We ran RPBE on C impurity diffusion in bulk bcc-Ta (remark: the same calculation in r2SCAN missed its lab check) and found that its energy difference between substitutional C and the most stable state of C there is 2.84 eV and its energy difference between interstitial C and the most stable state of C there is 0.00 eV.